Simulation summary

Q: What does r2SCAN+rVV10 give for a surface N atom (bonded to 2 Si, and to Ga of the adsorbate; 1.4 Å below the adsorbate-free surface's top heavy atom) beside the adsorbed product of the step N-H* + GaEt3 → N-GaEt2* + C2H6 on β-Si3N4(0001) termination carrying 6.0 NH2 + 6.0 NH per nm² (coverage 0.67 per nm²) (remark: the product may have lower forms)?
A: The shortest N–Si bond length is 1.71 angstrom, the N-Si bond length (max) is 1.72 angstrom and the nitrogen–gallium bond distance to the adsorbate is 1.98 angstrom.

Task: estimate the r2SCAN+rVV10 result for an N atom (in H4NSi3; bonded to 3 Si, and to Ir of the surface) of reacted trisilylamine (split into H4NSi3 (on Ir and O) and 5 × H (on Ir)) on Ir(111)-(2×2) with 0.25 ML of O in fcc sites (coverage 0.98 per nm²) (remark: other products may be lower).
Answer: shortest N–Si bond length 1.79 angstrom, N-Si bond length (max) 1.81 angstrom, bond length between adsorbate N and surface Ir 2.19 angstrom and perpendicular height above the outermost heavy atom of the adsorbate-free substrate 0.9 angstrom